Calculated properties

| compound | symmetry | theory | remark | energy of mixing from Cr3Co5 and Mo3Co5 in the Cmmm structure [meV/atom] |
|---|---|---|---|---|
| CrMo2Co5 | No. 65 | DFT (r2SCAN) | doubtful: the cell and its end members may not have kept one structure | -10.17 |